Computed values

r2SCAN0 gives Cu₄Hg₂Si₂Te₃S₅ (Pm, no. 6) a calculated band gap of 1.62 eV.
optB88-vdW gives the (100) NbVB surface (I4/mmm, no. 139) (8.2 Å thick) a calculated band gap of 0.00 eV.
PBEsol gives La4Co2Zn2Cd (P2/m) a calculated band gap of 0.00 eV.
r2SCAN+SOC gives the (11-20) surface of Hf2Ta2C3 (R3m) (8.0 Å film) a calculated band gap of 0.00 eV.
HSEsol predicts that the (100) CuBiSF₂ surface (Cmcm, no. 63) (3.8 Å thick) has a calculated band gap of 3.72 eV.
HSE12s gives ScBiSe (P4/nmm) a calculated band gap of 0.00 eV.
PBEsol gives Sr7Ca3 (P-1) a calculated band gap of 0.00 eV.
HSEsol+SOC predicts that a (100) film of HfGeTe (about 10 Å thick, with Sn for the outermost Ge) has a calculated band gap of 0.00 eV.
PBEsol+U gives the (001) surface of VO (P4/nmm) (17.9 Å film) a calculated band gap of 0.00 eV.
PBEsol gives the (001) Ni₈Al surface (I4/mmm, no. 139) (5.2 Å thick) a calculated band gap of 0.00 eV.
optPBE-vdW predicts that Co₃Sn₄ (R3̄m, no. 166) has a calculated band gap of 0.00 eV.
HSE06 predicts that the (101) K₂MnCl₄Br₂ surface (I4/mmm, no. 139) (17.0 Å thick) has a calculated band gap of 1.54 eV.
mBEEF predicts that the (001) surface of La2GaTe (Cmcm) (17.4 Å film) has a calculated band gap of 0.00 eV.
HSE12s predicts that the (100) BaPd₂Sb₂ surface (P4/nmm, no. 129) (9.4 Å thick) has a calculated band gap of 0.00 eV.
PBEsol predicts that a (101)-oriented film of Pt₄AgCu₅ (~8 Å thick ({501} of the parent tetragonal lattice)) has a calculated band gap of 0.00 eV.
HSE12 predicts that NbSe₂Cl₂ (P1̄, no. 2) has a calculated band gap of 2.28 eV.
HSE06 predicts that the (110) CrMnAl₂ surface (P4mm, no. 99) (4.1 Å thick) has a calculated band gap of 0.00 eV.
BLYP predicts that the (11-20) surface of KRhF6 (R-3m) (7.5 Å film) has a calculated band gap of 0.00 eV.
r²SCAN gives the (001) surface of Ba2Mg2ScBi4 (C2/m) (14.4 Å film) a calculated band gap of 0.00 eV.
HSE06 gives WGeSi (Fmm2, no. 42) a calculated band gap of 0.00 eV.
HSE06 predicts that AgAl₆ (R3̄m, no. 166) has a calculated band gap of 0.00 eV.
LDA gives W₂Pt₆Cu₃Ag (I4mm, no. 107) a calculated band gap of 0.00 eV.
HSE06 predicts that GaAl₄P₂As₃ (Imm2, no. 44) has a calculated band gap of 2.09 eV.
HSE12+SOC predicts that WMo2Si6 (Fmmm) has a calculated band gap of 0.00 eV.